compound & symmetry & functional & remark & heat of formation [eV/atom] \\
\hline
IrPt4Ag3 & P3m1 & DFT (LDA) & doubtful: it includes the strain energy of another functional's geometry & 0.11 \\
BaHgIn & #12 & DFT-PBEsol & - & -0.55 \\